First-principles data

Crystal; Space group; Functional; Result; experiment
AlLa3; No. 221; DFT (PBE); "ρ 5.96 g/cm3; energy above the convex hull of competing phases 23 meV atom⁻¹; atomization energy per atom 4.22 eV/atom; D(E_F) 1.49 per eV per atom"; density 5.576 g/cm³ (cubic, X-ray density)
As in Cu at 500 °C; -; PBEsol barriers and modes in the five-frequency model; log10 impurity diffusivity [cm^2/s] -13.67; -